crystal  case  theory  remark  log10 k<sub>rev</sub> [s⁻¹] at 125 °C  log10 k<sub>rev</sub> [s⁻¹] at 400 °C
SiO<sub>2</sub> on (001) silicon (model 3)  Si dangling bond (backed by three Si, a centre of the Pb family) near the interface, 0.9 Å into the Si from interface 1, total charge +1, reaction: Si-F → bare Si + F in a nearby bond  r²SCAN + transition-state theory with a kT/h prefactor  one path at one site in one model; more than one step, with one saddle converged; not checked against measurements  -5.7  2.1